CoBiTe (space group Pmn21)
functional: r²SCAN+rVV10
calculated E$_{g}$: 0.00 eV

IrLiTl$_{2}$Cl$_{6}$ (space group I4/m)
functional: PBEsol
heat of formation: -0.99 eV per atom

Hf$_{6}$N$_{2}$O (space group P$\bar{3}$1m), fixed Ti$_{6}$N$_{2}$O cell
functional: HSE06
calculated E$_{g}$: 0.00 eV

MoHfB$_{4}$ (space group Immm)
functional: MACE-MPA-0 (machine-learned potential)
wavenumber of the lowest-lying optical phonon at the Brillouin zone centre (negative if imaginary): 137.6 cm^-1